compound & space group & case & theory & remark & result \\
\hline
non-crystalline Ga-Zn oxide of metal composition Ga:Zn = 1:5 & - & O vacancy holding one H (charge 0; as H on metal; the missing O was bonded to 1 Ga and 2 Zn; nearest metals Zn at 1.8 Å, Zn at 2.1 Å, Zn at 2.7 Å, Zn at 2.8 Å and Ga at 2.8 Å) & HSE06 & not checked against measurements; a learned potential made the glass; the structure isn't a minimum in HSE06 & E$_{q}$ − ½(E_(q−1) + E_(q+1)) (> 0: charge state q never stable) 1.13 eV \\
the reaction Ni(tmeda)* → Ni(CH3N(CH2)CH2CH2N(CH3)CH3)* + H* on Al/Ni-terminated NiAl(110) & - & tmeda: tetramethylethylenediamine & rev-vdW-DF2 & the barrier may be too low, as DFT didn't follow the whole path & carbon-hydrogen distance in the activated complex (bond being broken) 1.53 Å; imaginary frequency of the transition state (magnitude, rigid slab) 641 cm^-1; Q$_{ads}$^TS (Bader, net) -0.09 e; ZPE correction to E$_{a}$,fwd -0.18 eV \\
the (122) twin boundary in C54 TiSi2 & - & with a the shortest axis and c the longest & r2SCAN & not checked against measurements & work of separation, W$_{sep}$ 2.63 J m⁻² \\
5-layer stack of GaSe in AbbA CaaC AbbA CaaC AbbA stacking & - & stacking written from the bottom layer up, anion sites capitalized & r²SCAN+rVV10 & not checked against measurements & E$_{VBM}$ − E$_{vac}$ (top-side vacuum, k at 0.04 of Γ→K) -5.443 eV; layer 1 character of the valence-band maximum (bottom layer = 1) 9 %; layer 2 character of the valence-band maximum (bottom layer = 1) 25 %; layer 3 character of the valence-band maximum (bottom layer = 1) 33 %; layer 4 character of the valence-band maximum (bottom layer = 1) 25 %; layer 5 character of the valence-band maximum (bottom layer = 1) 9 % \\
AlMe2Cl adsorbed on chlorinated rutile TiO2(110), with 2.6 terminal Cl and 2.6 bridging Cl per nm² & - & intact molecule, surface coverage 0.87 nm^-2 & r²SCAN+rVV10 & not checked against measurements; depends on the slab's thickness; at best metastable, as a reacted form is lower in r2SCAN+rVV10 & E$_{ad}$ with ½ E([AlMe2Cl]2) as the gas-phase reference -0.98 eV \\
intermediate species in the vapor-phase ligand exchange of TaF$_{5}$ with Al(CH$_{3}$)$_{2}$Cl producing TaClF$_{4}$ and Al(CH$_{3}$)$_{2}$F & - & singlet, both breaking and forming bonds present & PBE0-D3(BJ)//ωB97X-D3(BJ) & not checked against measurements & ΔH(298 K) relative to separated reactants -121.5 kJ/mol \\
two-Si-backed N dangling-bond trap near Si$_{3}$N$_{4}$ on polar-face GaN & - & 3.3 Å into the amorphous Si3N4 from interface 1, the Ga face, (0001), of GaN against Si3N4, total charge +1, reaction: N-H + H on an anion → bare N + H2 & r2SCAN & one path at one site in one model; only H's modes are counted; not checked against measurements & ZPE correction to the forward barrier (H) -0.330 eV; ZPE correction to the forward barrier (D) -0.234 eV; ΔZPE of the reverse barrier with hydrogen -0.077 eV; ΔZPE of the reverse barrier with deuterium -0.055 eV; ZPE correction to the reaction energy (H) -0.253 eV; ZPE correction to ΔE$_{rxn}$ with D in place of H -0.179 eV \\
TiN & Fm$\bar{3}$m & Cl substituting for N at the cation-centred (111) coherent twin boundary & r2SCAN & not checked against measurements; the reference site may not be converged & ΔE$_{seg}$ (site adjacent to the fault plane, nearest position, negative = segregation favored) -0.175 eV; Δγ per 1% of sites (dilute random solution estimate) 4.8 mJ/m² \\
surface reaction SiH$_{2}$OC(CH$_{3}$)(CHC(CH$_{3}$)(O))(ads) → acac(ads) + SiH$_{2}$(ads) on CsCl-type RuSi(110) with Ru/Si termination & - & acac: acetylacetonate & rev-vdW-DF2 & not checked against measurements & ΔE$_{r}$ (each adsorbed species calculated separately) 0.67 eV \\
first transition state in the aqueous cleavage of the Si-Si bond of Si(SiH3)2(OH)-SiH3 (a cluster model of silicon) by HF2⁻ & - & no further explicit waters, etchant at 1 mol/L, associative path; at this point: Si-F forms and H transfer & ωB97M-V/SMD//B3LYP-D4 & - & WBI of the Si–Si bond to the leaving group 0.92; IAO charge on the central Si atom 0.58 e; IAO partial charge of the leaving silicon atom 0.30 e; Si-F Wiberg bond order (forming bond) 0.13 \\
additional lithium atom in the amorphous LaAlO$_{3}$ matrix & - & total charge +1, E$_{F}$ halfway between the band edges, sample mean over cells with the metal at each cell's lowest-energy site & PBEsol on r²SCAN geometries & not checked against measurements; a learned potential made the glass & solution energy relative to bulk Li -1.78 eV; solution energy relative to a free lithium atom -3.46 eV \\
a (110) superlattice of rock-salt MgO and CaO & - & 2 and 2 cation planes in turn, stress-free, space group Pmmn, pseudocubic axes a ≤ b & LDA & the same calculation in PBEsol on the r2SCAN+rVV10 structure missed its lab check & high-frequency dielectric constant along a 3.60; electronic dielectric constant ε$_{∞}$ along b 3.60; cc component of the high-frequency dielectric tensor ε$_{∞}$ 3.67 \\
beta-Si3N4 & P63/m & interstitial N, charge 0, spin 1/2, about Cs symmetry, nucleus: N with 1 N at 1.31 Å and 2 Si at 1.68 to 1.83 Å, part of the defect and with the most spin & DD-PBE0 on HSE06 geometries & - & ¹⁴N isotropic hyperfine coupling constant 13.5 MHz; b(¹⁴N) in A∥ = a + 2b 24.1 MHz; ¹⁴N NQCC -3.70 MHz; atomic spin population (Voronoi partitioning) 0.459 electrons \\
Cu2O(100) with 5.6 bridging OH per nm² (a model of copper's native oxide) & - & methoxo(methyl)bis(methylcyclopentadienyl)hafnium adsorbed, 1.43 nm² cell & HSE06-D3(BJ)//r²SCAN+rVV10 & not checked against measurements & molecular E$_{ads}$, negative for exothermic adsorption -1.33 eV \\
porous low-k organosilicate glass (SiCOH) with two methyl groups per three Si atoms (simulated as Si$_{27}$C$_{18}$O$_{45}$H$_{54}$) & - & one N2 molecule & rev-vdW-DF2 on r²SCAN+rVV10 geometries & not checked against measurements; the glass is a bond-switching model & incorporation energy at the lowest-energy site (relative to the isolated gas species, negative if bound, median of 5 supercells) -0.20 eV \\
amorphous SiO$_{2}$ with 4.1 OH groups/nm² & - & N atom (in NH2; bonded to 2 H, and to O of the surface; accepting an H bond from O) of reacted NH (turned into NH2 (with H from the slab, on O)), adsorbed at a surface density of 0.69 × 10¹⁴ per cm² & HSE06 ΔSCF on r²SCAN+rVV10 geometries & not checked against measurements; one small patch, and a learned potential made the glass; the surface is metastable, as it has a lower form; other products may be lower & N 1s XPS peak shift in binding energy, referenced to N with 3 bonded H neighbours in NH$_{3}$ vapour 1.62 eV \\